m-Hf0.5Zr0.5O2 (111) slab in vacuum (P21/c, 5 cation layers), Hf and Zr on alternating planes, each surface covered with 5 H2O per 49 Å² cell by r2SCAN+rVV10 (remark: not checked against measurements) => diagonal component of the surface stress tensor along the 7.29 Å cell edge (tension positive) 0.15 N/m, in-plane surface stress normal to the 7.29 Å lattice vector (positive = tensile) -0.88 N/m, abs. shear surface stress (along the 7.29 Å cell axis) 0.70 N/m
amorphous 1:1:2 indium-gallium-zinc oxide, O atom (bonded to 1 In and 2 Zn; 3.68 Å from the defect) at an O vacancy (charge +2; the missing O was bonded to 1 Ga and 2 Zn; nearest metals Zn at 2.4 Å, Zn at 2.5 Å, Ga at 3.0 Å, Zn at 3.6 Å and Zn at 3.6 Å) by r²SCAN (remark: such values missed their lab check; a learned potential made the glass) => ¹⁷O quadrupole coupling C_Q (eQV_zz/h) 2.71 MHz, quadrupole asymmetry parameter η 0.61
electron-impact ion-pair formation from gas-phase ZnHCl giving ZnCl⁺ and H⁻ by r2SCAN-D4//ωB97X-D3(BJ) (remark: not checked against measurements) => E_th (thermochemical, 0 K) 11.79 eV
gas-phase dissociation RuCp(SiH3)(CO)⁻ (rearranged) → RuCp(SiH3)⁻ + CO by ωB97M-V//ωB97X-D3(BJ) (remark: not checked against measurements; far from the other functionals; a ground state's spin is unsure) => dissociation energy (T = 0 K) 2.82 eV
otherwise H-covered diamond(001)-2×1, reaction C2H4(g) → C2H4* (addition to dangling bonds; one C atom bonds to the bare site) at a bare C atom, neighbouring C capped by H, 1.01 nm² simulation cell by r2SCAN+rVV10 => R(C-C) in the transition-state geometry, new bond 2.39 Å, lower bound on the imaginary vibrational wavenumber of the transition state 192 cm^-1
Si, point defect Ta_Si, q = +1, Ta displaced from the lattice site after relaxation by r²SCAN => distance r(Ta–Si) to the 3 nearest Si atoms adjacent to Ta or to its site before relaxation 2.46 Å, spring constant for stretching between tantalum and each of the 3 closest silicon atoms adjacent to it or to its initial position 11.0 eV/Å², tantalum–silicon separation for the 4th closest Si in the combined coordination environment of Ta and its unrelaxed site 2.74 Å, longitudinal spring constant between tantalum and its 4th nearest silicon atom among the neighbors of its relaxed and initial positions 3.5 eV/Å²
gaseous CoCp(CNMe), name: (cyclopentadienyl)(methyl isocyanide)cobalt by ωB97X-D3(BJ) => zero-point energy 3.587 eV
GaN, point defect Vac_N, N↑ − N↓ equivalent to 1 μB at q = +2 and 0 μB at q = +1 by DD-r2SCAN (remark: one charge is never the lowest (negative U)) => transition level ε(+2/+1) measured from the VBM 0.68 eV, transition level ε(+2/+1) measured down from the CBM 3.01 eV
monoclinic HfO2 [P2_1/c, #14], point defect C_O, 4-fold Hf-coordinated O site, mean distance 2.20 Å, total magnetic moment 0 μB for q = 0 and 1 μB for q = -1 by r²SCAN (remark: one charge is never the lowest (negative U); the spin is unsure; a lower electronic state was found; one vibration describes it poorly; such values missed their lab check) => Huang–Rhys factor S for relaxation in charge state 0 from the geometry of charge state -1 43, effective vibrational quantum ħΩ at charge 0 along the generalized coordinate Q between charge states 0 and -1 34 meV, effective vibrational quantum ħΩ at charge -1 along the generalized coordinate Q between charge states 0 and -1 31 meV
the gas-phase dissociative electron attachment e⁻ + Li(OAc) → Li⁻ + OAc by B2GP-PLYP-D3(BJ)//ωB97X-D3(BJ) (remark: not checked against measurements) => E_th (thermochemical, 0 K) 4.70 eV
gas-phase reaction BMe2(OEt) → BMe2(OH) + C2H4 by transition-state theory on PBE0-D3(BJ) (remark: not checked against measurements) => log10 of the high-pressure-limit rate constant in s⁻¹ at 200 °C -15.6, log10 of the high-pressure-limit rate constant in s⁻¹ at 300 °C -10.5, log10 of the high-pressure-limit rate constant in s⁻¹ at 400 °C -6.9
gaseous SbOCl3⁻, doublet, anion of: trichlorooxoantimony by ωB97X-D3(BJ) => q_Hirshfeld(Sb) 0.46 e, q_Hirshfeld(O) -0.51 e, lowest net atomic charge on Cl from Hirshfeld population analysis -0.34 e, most positive chlorine Hirshfeld atomic charge -0.26 e, Hirshfeld spin population on the Sb atom 0.31, Hirshfeld spin population on the O atom 0.17
trigonal Ta2N [P-31m, #162], point defect Au_i by r²SCAN => net Bader charge of gold -1.56 e, Au site moment, m(Au) 0.0 μB, trace of the relaxation volume tensor 23.3 Å^3, shortest gold-tantalum distance 2.36 Å, shortest gold-nitrogen distance 2.93 Å
HfF4(100), top Hf atom (originally bonded to 6 F) carrying 2 C2H5 (the surface has 2 F fewer), 1.52 nm² cell by r2SCAN+rVV10 => atomic charge of Hf from Bader analysis 2.61 e, total Bader charge on the ligands -0.98 e, outward atomic displacement of Hf 0.18 Å, minimum bond length of the Hf atom to the surface 2.16 Å, number of remaining Hf–surface bonds 5
hydroxylated (111) surface of bixbyite-type Y2O3 with a bridging OH coverage of 3.1 nm⁻², Cl atom (in ClMoO2; bonded to Mo) of the adsorbed product of the step O-H* + MoO2Cl2 → O-MoO2Cl* + HCl, θ = 0.52 nm⁻² by PBEsol ΔSCF on r2SCAN+rVV10 geometries (remark: its lab check passed, but had no case like this; the product may have lower forms; less sure, as electrons probably drifted into a level that the hole pulls down) => Cl 2p3/2 binding energy (referenced to the vacuum level of the adsorbate-free surface, calibrated to one measured line) 204.53 eV
AlN(0001) with 75% of the surface Al atoms terminated by NH2 and 25% by NH3, after adsorption of 8.0 HF/nm², reaction HF(g) → HF(surface, split or whole), 1.00 nm² slab cell by rev-vdW-DF2//r2SCAN+rVV10 (remark: not checked against measurements; the polar slab has an unscreened field) => average reaction energy from zero to this coverage -1.74 eV, ΔE_r averaged over the coverage interval starting at 6.0 nm⁻² and ending at this coverage -1.70 eV
amorphous 10:1:1 indium-gallium-zinc oxide, In atom (neighbours O at 2.02, 2.03 and 2.06 Å; H at 1.79 Å; nearest metal Ga at 3.37 Å; 1.79 Å from the defect) at an O vacancy holding one H (charge +1; as H on metal; the missing O was bonded to 3 In; nearest metals In at 1.8 Å, In at 2.2 Å, In at 2.3 Å, In at 3.2 Å and In at 3.6 Å) by r²SCAN (remark: such values missed their lab check, which had only other elements; a learned potential made the glass) => ¹¹⁵In NMR quadrupolar coupling parameter C_Q 64 MHz, quadrupole asymmetry parameter η 0.47
gaseous TiCpBr2⁺, cation of: dibromo(cyclopentadienyl)titanium by ωB97M-V//ωB97X-D3(BJ) => 2S+1 (ground state) 1
the reaction cyclo[C(CHC)CHCHCHCH]* → cyclo[C(CHC)CCHCHCH]* + H* on Al-terminated RuAl(100) by harmonic transition-state theory on optB88-vdW//rev-vdW-DF2 (remark: the same calculation in rev-vdW-DF2 missed its lab check on barriers; the program warned about an electronic state) => log10(k_f/s⁻¹) at 200 °C -2.5, log10(k_f/s⁻¹) at 300 °C 0.1, log10(k_f/s⁻¹) at 400 °C 1.9, log10 of the site-normalized backward rate constant in s⁻¹ at unit coverages, 300 °C 2.1
WCl6(ads) on bare cubic-phase TaN(100), distorted, intact molecule, surface coverage 0.65 nm^-2 by rev-vdW-DF2 (remark: the same calculation in r2SCAN+rVV10 missed its lab check; the thin slab distorts; the surface is metastable, as it has a lower form; at best metastable, as a reacted form is lower in r2SCAN+rVV10) => adsorption energy, defined as E(adsorbate/surface) − E(surface) − E(free adsorbate) -4.91 eV
orthorhombic Ni3Sb, crystal structure from r2SCAN, cell edges a, c, b in order of increasing length by GGA-PBEsol => specific Sharvin conductance, (111) plane 0.890 ×10¹⁵ S/m²
wurtzite AlN doped with Y (16.7% of all cation sites), with the dopants filling adjacent c-planes in sequence, homogeneous ferroelectric switching via the layered hexagonal (h-BN-like) state, Al40Y8N48 supercell, zero external stress by GGA-PBEsol => P_sp (half the switching charge along c) 123.7 μC cm⁻²
interstitial O near the interface of amorphous Al2O3 on amorphous InGaZn4O7, 7.0 Å into the amorphous InGaZn4O7 from interface 2, bonded to 1 In + 3 Zn at charge +2, bonded to 1 Ga + 2 In + 1 Zn at charge -2 by r²SCAN (remark: one site in one model; a metastable level in HSE06; the glass itself may hold the carrier; the defect moves or rebonds away from this site; not converged with the cell's size; the same calculation in HSE06 missed its lab check) => -1/-2 trap level above the valence band edge of amorphous InGaZn4O7 0.24 eV
gas-phase dissociative ionization e⁻ + Ru(OMe) → Ru + OCH3⁺ (rearranged) + 2 e⁻ by B2GP-PLYP-D3(BJ)//ωB97X-D3(BJ) (remark: not checked against measurements; an atom's spin-orbit lowering may be too small) => E_th (thermochemical, 0 K) 9.96 eV
gas-phase dissociation EtCp⁻ → C7H8 (SMILES CCC1=CC=C[C]1) + H⁻, parent molecule: ethylcyclopentadienyl radical by ωB97M-V//ωB97X-D3(BJ) (remark: not checked against measurements) => dissociation energy (T = 0 K) 5.81 eV
amorphous InGaZnO4 (cooled at 3 K/ps), O atom (bonded to 2 In, 1 Ga and 1 Zn at 1.90 to 2.23 Å), defect-free, quenched sample 3 by LAK on r2SCAN geometries (remark: such values missed their lab check; a learned potential made the glass) => ¹⁷O quadrupole coupling C_Q (eQV_zz/h) -2.69 MHz
amorphous InZnO_x (In/Zn = 1/2), In atom (neighbours O at 2.05, 2.07, 2.15 and 2.18 Å; nearest metal In at 3.14 Å; 5.0 Å from the defect) at an O vacancy holding one H (charge 0; as H on metal; the missing O was bonded to 1 In and 2 Zn; nearest metals Zn at 1.8 Å, Zn at 2.0 Å, In at 2.1 Å, In at 3.2 Å and Zn at 3.3 Å) by LAK on r2SCAN geometries (remark: not checked against measurements; a learned potential made the glass; it may ionize in a larger cell; the isotropic part lacks core polarization; this form is never the stable one in HSE06) => isotropic part of the ¹¹⁵In hyperfine tensor 1422 MHz, A_min(¹¹⁵In) (hyperfine principal value of smallest magnitude) 1367 MHz, A_mid(¹¹⁵In) (hyperfine principal value of intermediate magnitude) 1372 MHz, principal value of A(¹¹⁵In) with the largest magnitude 1528 MHz
cubic AlAs [F-43m, #216], substitutional O on the As sublattice at an anti-phase boundary on (110), laterally displaced from the ideal structure, net charge +1 e (e > 0) by r²SCAN (remark: the charge may not stay on the guest) => nearest-neighbour distance of O at the site closest to the fault plane 1.837 Å, shortest bond length of O in the bulk-like region away from the fault 1.926 Å
Ru(10-11) slab with adsorbed cyclo[C(CH(CH3)2)CH2CH2C(CH3)CHCH] by detailed balance with unit sticking on r2SCAN+rVV10//rev-vdW-DF2 (remark: the same calculation in rev-vdW-DF2 missed its lab check on binding energies; some starts fell apart, so it may be short-lived) => log10 of the rate constant for desorption in s⁻¹ at 200 °C -18.1, log10 of the rate constant for desorption in s⁻¹ at 300 °C -11.6, log10 of the rate constant for desorption in s⁻¹ at 400 °C -7.0
gaseous CoCl2(NCMe), NCMe: acetonitrile by PBE0-D3(BJ) => permanent electric dipole moment 9.49 D, orbital energy of the HOMO -7.38 eV, calculated frontier orbital energy gap 4.72 eV, zero-point energy (ZPE) 128.7 kJ/mol, S° at T = 298 K 427 J/(mol K), harmonic wavenumber of the strongest infrared band 448 cm^-1
cubic BN [F-43m, #216], 1/2[1-10](111) slip, slip between the widely spaced atomic planes (shuffle) by PBEsol on r2SCAN geometries (remark: not checked against measurements) => unstable stacking fault energy γ_usf with relaxation only normal to the slip plane 7115 mJ/m²
a-Si4O5N2, reaction Si-O + NH3 → Si-NH2 + H-O of one molecule with one Si-O bond, lowest among the bonds of this kind examined by r2SCAN on r2SCAN+rVV10 geometries (remark: barely checked against measurements; a learned potential made the glass; probably about 0.2 eV too low, to judge by coupled cluster on molecules) => reaction barrier measured from the free molecule and the empty glass 0.50 eV